Computed values

Within ωB97M-V//ωB97X-D3(BJ), gaseous MoBr2(CO)⁻ (quartet, anion of: dibromo(carbonyl)molybdenum) (remark: the doublet is spin-contaminated, so the true gap may differ much) is found to have an E_el(doublet) − E_el(quartet) of 0.23 eV.